DFT results

Q: What does LDA on r2SCAN+rVV10 geometries give for the 180° domain wall on (100) in tetragonal PbTiO3 (at +1% biaxial strain across the polar axis) (remark: not checked against measurements; may not be converged with the cell's length)?
A: The barrier for the whole wall to move one step is 82.7 mJ/m².

Task: estimate the r2SCAN+rVV10 result for the 180° domain wall on (110) in tetragonal KNbO3 (at -1% biaxial strain across the polar axis) (remark: not checked against measurements; the path didn't fully converge).
Answer: barrier for the whole wall to move one step 62.1 mJ/m²

Q: What does RPA@r2SCAN on r2SCAN+rVV10 geometries give for wurtzite BN, 180° domain wall, (10-10) wall plane (the zigzag inversion boundary IDB*) (remark: not checked against measurements; the path didn't fully converge; in a short cell, with convergence untested)?
A: The barrier for the whole wall to move one step is 1722.0 mJ/m².

Q: What does HSE06 on r2SCAN+rVV10 geometries give for the 180° polarization domain wall on the (100) plane of orthorhombic HfO2 (space group No. 29, Pca2_1) (with the tetragonal pattern kept and the polar layers shifted by half a cell, strained across the polar axis by 0% along a and -1.5% along b) (remark: not checked against measurements; no true barrier, as the top lies below an end in this method)?
A: The barrier for the whole wall to move one step (with oxygen staying in its cation tetrahedron) is -3.7 mJ/m².

Q: What does HSE06 on r2SCAN+rVV10 geometries give for the 180° polarization domain wall on the (010) plane of orthorhombic Hf0.5Zr0.5O2 (space group No. 29, Pca2_1) (with the tetragonal pattern kept and the polar layers shifted by half a cell, cations ordered in planes that alternate along c, at +2% biaxial strain across the polar axis) (remark: not checked against measurements; no true barrier, as the top lies below an end in this method)?
A: The barrier for the whole wall to move one step (with oxygen staying in its cation tetrahedron) is -18.5 mJ/m².

Task: estimate the HSE06 on r2SCAN+rVV10 geometries result for the 180° domain wall on (010) in polar orthorhombic (Pca21) ZrO2 (with the tetragonal pattern kept and the polar layers shifted by half a cell, strained across the polar axis by +3% along a and 0% along b) (remark: not checked against measurements; no true barrier, as the top lies below an end in this method).
Answer: barrier for the whole wall to move one step (with oxygen staying in its cation tetrahedron) -20.7 mJ/m²

Task: estimate the r²SCAN result for wurtzite ZnO, 180° domain wall, (10-10) wall plane (the zigzag inversion boundary IDB*) (remark: not checked against measurements; the path didn't fully converge).
Answer: barrier for the whole wall to move one step 232.5 mJ/m²

Task: estimate the RPA@r2SCAN on r2SCAN+rVV10 geometries result for wurtzite AgI, 180° domain wall, (10-10) wall plane (the zigzag inversion boundary IDB*) (remark: not checked against measurements; a lower form on the path isn't counted; in a short cell, with convergence untested).
Answer: barrier for the whole wall to move one step 69.0 mJ/m²

Q: What does LDA on r2SCAN+rVV10 geometries give for the 180° domain wall on (100) in tetragonal BaTiO3 (at -3% biaxial strain across the polar axis) (remark: not checked against measurements; may not be converged with the cell's length)?
A: The barrier for the whole wall to move one step is 191.3 mJ/m².

Task: estimate the HSE06 on r2SCAN+rVV10 geometries result for the 180° polarization domain wall on the (100) plane of orthorhombic Hf0.75Zr0.25O2 (space group No. 29, Pca2_1) (with the tetragonal pattern kept and the polar layers shifted by half a cell, cations ordered with one Zr in each 12-atom cell) (remark: not checked against measurements; no true barrier, as the top lies below an end in this method).
Answer: barrier for the whole wall to move one step (with oxygen staying in its cation tetrahedron) -4.2 mJ/m²